## Ti2WB2, (100) film, about 9 Å thick (on the ordered crystal's own axes), with Zr for the outermost Ti
SG4 results
electronic density of states near the Fermi level (within about 0.2 eV): 0.620 states/eV per atom

## La₃RhAl₃Sn₂ (P6̄2m, hexagonal)
PBEsol results
electronic density of states near the Fermi level (within about 0.2 eV): 0.390 states/eV per atom
Voigt–Reuss–Hill shear modulus: 45.53 GPa
E_VRH: 113.6 GPa
C11: 111.9 GPa
C12: 44.13 GPa
C13: 57.22 GPa

## RuNiCuAl2 (I4mm), (100) surface, 8.9 Å film
r2SCAN results
electronic density of states near the Fermi level (within about 0.2 eV): 0.492 states/eV per atom

## Ni5Ge (C2/m), (100) surface, 3.7 Å film
HISS results
remark: doubtful: the run may have ended in a false, metastable or unconverged electronic or spin state
electronic density of states near the Fermi level (within about 0.2 eV): 0.285 states/eV per atom
spin polarization P close to the Fermi level: -13.04 %
highest spin magnetic moment among all atomic sites: 0.974 μ_B

## LaAu (Pnma), (001) surface, 11.8 Å film
r2SCAN results
electronic density of states near the Fermi level (within about 0.2 eV): 1.044 states/eV per atom

## In2Al (Fddd), (010) surface, 9.7 Å film
r2SCAN+rVV10 results
remark: doubtful
electronic density of states near the Fermi level (within about 0.2 eV): 0.377 states/eV per atom

## VMnFeGa (F4̄3m, cubic)
r2SCAN+rVV10 results
remark: doubtful
electronic density of states near the Fermi level (within about 0.2 eV): 0.735 states/eV per atom
average electron speed at the Fermi level: 2.363 10⁵ m/s
spin polarization P close to the Fermi level: -25.39 %
highest spin magnetic moment among all atomic sites: 3.509 μ_B

## HfZr2N (Immm)
PBEsol results
electronic density of states near the Fermi level (within about 0.2 eV): 0.577 states/eV per atom
average electron speed at the Fermi level: 3.698 10⁵ m/s
Voigt–Reuss–Hill shear modulus: 54.46 GPa
E_VRH: 145.3 GPa
Poisson's ratio νH in the Hill approximation: 0.334
longitudinal wave velocity of the polycrystalline aggregate: 4.974 km s⁻¹

## Ru6Al5P (Immm), (001) surface, 6.3 Å film
HSE12s results
electronic density of states near the Fermi level (within about 0.2 eV): 0.389 states/eV per atom

## ScHf3Te8 (C2/m), sheet, 2 layers
optB88-vdW results
electronic density of states near the Fermi level (within about 0.2 eV): 0.269 states/eV per atom

## B2 BeCu (110) surface, thickness t = 3.8 Å
HSE06 results
remark: doubtful
electronic density of states near the Fermi level (within about 0.2 eV): 0.426 states/eV per atom

## V4Rh (C2/m), (001) surface, 10.5 Å film
HSE06 results
electronic density of states near the Fermi level (within about 0.2 eV): 0.709 states/eV per atom

## TaSiTe (P4/nmm), sheet, 2 layers
HSE06+D3(BJ) results
electronic density of states near the Fermi level (within about 0.2 eV): 0.328 states/eV per atom

## TiIrGe (112̄0) surface (P6̄m2, hexagonal), thickness t = 4.2 Å
v2-sregTM results
electronic density of states near the Fermi level (within about 0.2 eV): 1.015 states/eV per atom

## BaAg₃Sn (100) surface (I4mm, tetragonal), thickness t = 9.9 Å
PBEsol results
electronic density of states near the Fermi level (within about 0.2 eV): 0.602 states/eV per atom

## Ta₃Nb₂Fe (010) surface (Cmmm, orthorhombic), thickness t = 13.5 Å
HSEsol results
electronic density of states near the Fermi level (within about 0.2 eV): 0.985 states/eV per atom
spin polarization P close to the Fermi level: -0.98 %
highest spin magnetic moment among all atomic sites: 2.943 μ_B